Simulation summary

Q: What does PBE0-D3(BJ)//ωB97X-D3(BJ) give for the gas-phase dissociation Si2H5(NiPr2) → SiH3SiH2N(CH(CH3)2)CHCH3 + CH3 (parent molecule: (diisopropylamino)disilane) (remark: not checked against measurements)?
A: The BDE(0 K) is 3.25 eV.